## Dy5Au2Bi (space group I4/mcm)
r²SCAN results
Im ε_inter at ħω = 0.5 eV: 51
Im ε_inter at ħω = 0.75 eV: 44
Im ε_inter at ħω = 1 eV: 36
Im ε_inter at ħω = 1.25 eV: 27
Im ε_inter at ħω = 1.5 eV: 19
Im ε_inter at ħω = 2 eV: 12

## SrCa3Ir (space group C2/m)
r²SCAN results
Im ε_inter at ħω = 0.5 eV: 41
Im ε_inter at ħω = 0.75 eV: 42
Im ε_inter at ħω = 1 eV: 38
Im ε_inter at ħω = 1.25 eV: 21
Im ε_inter at ħω = 1.5 eV: 12
Im ε_inter at ħω = 2 eV: 7.3

## Sr3La3MgTe8 (space group R-3m)
r2SCAN+rVV10 results
Im ε_inter at ħω = 0.5 eV: 0.11
Im ε_inter at ħω = 0.75 eV: 0.07
Im ε_inter at ħω = 1 eV: 0.67
Im ε_inter at ħω = 1.25 eV: 0.56
Im ε_inter at ħω = 1.5 eV: 1.0
Im ε_inter at ħω = 2 eV: 0.20

## RhPdP (space group Pnma)
r²SCAN results
Im ε_inter at ħω = 0.5 eV: 24
Im ε_inter at ħω = 0.75 eV: 31
Im ε_inter at ħω = 1 eV: 31
Im ε_inter at ħω = 1.25 eV: 33
Im ε_inter at ħω = 1.5 eV: 28
Im ε_inter at ħω = 2 eV: 19

## ScNi4Cd (space group F-43m)
r²SCAN results
Im ε_inter at ħω = 0.5 eV: 85
Im ε_inter at ħω = 0.75 eV: 75
Im ε_inter at ħω = 1 eV: 42
Im ε_inter at ħω = 1.25 eV: 44
Im ε_inter at ħω = 1.5 eV: 36
Im ε_inter at ħω = 2 eV: 15

## Ti5ZnSb3 (space group P63/mcm)
r²SCAN results
Im ε_inter at ħω = 0.5 eV: 67
Im ε_inter at ħω = 0.75 eV: 49
Im ε_inter at ħω = 1 eV: 41
Im ε_inter at ħω = 1.25 eV: 26
Im ε_inter at ħω = 1.5 eV: 24
Im ε_inter at ħω = 2 eV: 15

## Y5Ru2Te2 (space group Cmce)
r2SCAN+rVV10 results
Im ε_inter at ħω = 0.5 eV: 44
Im ε_inter at ħω = 0.75 eV: 33
Im ε_inter at ħω = 1 eV: 26
Im ε_inter at ħω = 1.25 eV: 18
Im ε_inter at ħω = 1.5 eV: 15
Im ε_inter at ħω = 2 eV: 15

## TiMnIrZn (space group F-43m)
r²SCAN results
Im ε_inter at ħω = 0.5 eV: 35
Im ε_inter at ħω = 0.75 eV: 24
Im ε_inter at ħω = 1 eV: 16
Im ε_inter at ħω = 1.25 eV: 25
Im ε_inter at ħω = 1.5 eV: 28
Im ε_inter at ħω = 2 eV: 16

## MnNi2AuN (space group P4/mmm)
r²SCAN results
Im ε_inter at ħω = 0.5 eV: 39
Im ε_inter at ħω = 0.75 eV: 30
Im ε_inter at ħω = 1 eV: 28
Im ε_inter at ħω = 1.25 eV: 24
Im ε_inter at ħω = 1.5 eV: 22
Im ε_inter at ħω = 2 eV: 18

## Ca2Rh3ZnAs4 (space group P-4m2)
r²SCAN results
Im ε_inter at ħω = 0.5 eV: 65
Im ε_inter at ħω = 0.75 eV: 36
Im ε_inter at ħω = 1 eV: 25
Im ε_inter at ħω = 1.25 eV: 22
Im ε_inter at ħω = 1.5 eV: 17
Im ε_inter at ħω = 2 eV: 8.5

## Mg2RhAu6 (space group C2/m)
r²SCAN results
Im ε_inter at ħω = 3 eV: 8.6
Im ε_inter at ħω = 5 eV: 5.5

## Hf4ZnN2 (space group Cmcm)
r²SCAN results
Im ε_inter at ħω = 3 eV: 13
Im ε_inter at ħω = 5 eV: 6.9

## Pd2PtAl3 (space group P4/mmm)
r²SCAN results
Im ε_inter at ħω = 0.5 eV: 36
Im ε_inter at ħω = 0.75 eV: 8.6
Im ε_inter at ħω = 1 eV: 3.7
Im ε_inter at ħω = 1.25 eV: 2.0
Im ε_inter at ħω = 1.5 eV: 1.4
Im ε_inter at ħω = 2 eV: 1.6

## Ti4PdPt (space group P4/mmm)
r²SCAN results
Im ε_inter at ħω = 3 eV: 12
Im ε_inter at ħω = 5 eV: 11

## Gd2Co7 (space group R-3m)
r²SCAN results
Im ε_inter at ħω = 3 eV: 15
Im ε_inter at ħω = 5 eV: 7.1

## YIrGe2 (space group Immm)
r²SCAN results
Im ε_inter at ħω = 3 eV: 14
Im ε_inter at ħω = 5 eV: 10

## Sr2RhSi (space group Amm2)
r²SCAN results
Im ε_inter at ħω = 3 eV: 6.2
Im ε_inter at ħω = 5 eV: 4.1

## Ta6NbPt (space group Amm2)
r²SCAN results
Im ε_inter at ħω = 3 eV: 13
Im ε_inter at ħω = 5 eV: 14

## Ta3V2B6 (space group Cmmm)
r²SCAN results
Im ε_inter at ħω = 3 eV: 15
Im ε_inter at ħω = 5 eV: 11

## Ca3Pt8Bi (space group R3m)
r²SCAN results
Im ε_inter at ħω = 0.5 eV: 86
Im ε_inter at ħω = 0.75 eV: 66
Im ε_inter at ħω = 1 eV: 38
Im ε_inter at ħω = 1.25 eV: 27
Im ε_inter at ħω = 1.5 eV: 23
Im ε_inter at ħω = 2 eV: 21

## RuH (space group Fm-3m)
r²SCAN results
Im ε_inter at ħω = 3 eV: 8.8
Im ε_inter at ħω = 5 eV: 7.7

## Ca3Cu4Zn4 (space group Immm)
r²SCAN results
Im ε_inter at ħω = 0.5 eV: 105
Im ε_inter at ħω = 0.75 eV: 46
Im ε_inter at ħω = 1 eV: 30
Im ε_inter at ħω = 1.25 eV: 22
Im ε_inter at ħω = 1.5 eV: 16
Im ε_inter at ħω = 2 eV: 7.4

## LaAg3Sn2 (space group C2/m)
r²SCAN results
Im ε_inter at ħω = 0.5 eV: 44
Im ε_inter at ħω = 0.75 eV: 32
Im ε_inter at ħω = 1 eV: 25
Im ε_inter at ħω = 1.25 eV: 24
Im ε_inter at ħω = 1.5 eV: 24
Im ε_inter at ħω = 2 eV: 23

## Mg2PtGa6 (space group C2/m)
r²SCAN results
Im ε_inter at ħω = 3 eV: 18
Im ε_inter at ħω = 5 eV: 5.0

## YRhCuGe2 (space group I-4m2)
r²SCAN results
Im ε_inter at ħω = 0.5 eV: 51
Im ε_inter at ħω = 0.75 eV: 40
Im ε_inter at ħω = 1 eV: 33
Im ε_inter at ħω = 1.25 eV: 17
Im ε_inter at ħω = 1.5 eV: 11
Im ε_inter at ħω = 2 eV: 9.5

## Ge2Se3 (space group R-3m)
r2SCAN+rVV10 results
Im ε_inter at ħω = 0.5 eV: 45
Im ε_inter at ħω = 0.75 eV: 15
Im ε_inter at ħω = 1 eV: 7.7
Im ε_inter at ħω = 1.25 eV: 8.6
Im ε_inter at ħω = 1.5 eV: 6.1
Im ε_inter at ħω = 2 eV: 9.3

## Y2Ni2Au (space group P4/mbm)
r²SCAN results
Im ε_inter at ħω = 3 eV: 9.6
Im ε_inter at ħω = 5 eV: 4.9

## ZrNb3Ru4 (space group Pmmm)
r²SCAN results
Im ε_inter at ħω = 3 eV: 29
Im ε_inter at ħω = 5 eV: 17

## La5RuPt2 (space group C2/m)
r²SCAN results
Im ε_inter at ħω = 0.5 eV: 70
Im ε_inter at ħω = 0.75 eV: 43
Im ε_inter at ħω = 1 eV: 34
Im ε_inter at ħω = 1.25 eV: 29
Im ε_inter at ħω = 1.5 eV: 23
Im ε_inter at ħω = 2 eV: 15

## YNi4Si (space group Cmmm)
r²SCAN results
Im ε_inter at ħω = 0.5 eV: 99
Im ε_inter at ħω = 0.75 eV: 63
Im ε_inter at ħω = 1 eV: 42
Im ε_inter at ħω = 1.25 eV: 33
Im ε_inter at ħω = 1.5 eV: 24
Im ε_inter at ħω = 2 eV: 16

## Ba3LaTe4 (space group Cmmm)
r2SCAN+rVV10 results
Im ε_inter at ħω = 3 eV: 3.7
Im ε_inter at ħω = 5 eV: 7.9

## CaPd7Sb2 (space group I4/mmm)
r²SCAN results
Im ε_inter at ħω = 0.5 eV: 38
Im ε_inter at ħω = 0.75 eV: 50
Im ε_inter at ħω = 1 eV: 35
Im ε_inter at ħω = 1.25 eV: 23
Im ε_inter at ħω = 1.5 eV: 19
Im ε_inter at ħω = 2 eV: 18